Computed values

[DFT-HSE06] Ga2AgAu2Lu [P-3m1]: theoretical energy gap = 0.00 eV
[DFT-PBEsol] Sn2Ti2Te3SSe4 [P1] (remark: without LO-TO splitting): highest Γ-point phonon frequency = 407 cm-1
[DFT-PBEsol] In2Ga3P3Se3 [Pmm2]: bulk modulus = 49 GPa
[DFT-PBEsol] NbScO4 [Cmc2_1], +2.4% biaxial strain in the (001) plane, other dimensions held: ΔE vs. the undeformed cell = 13.84 meV per atom, mean biaxial stress (tension positive) = 6.992 GPa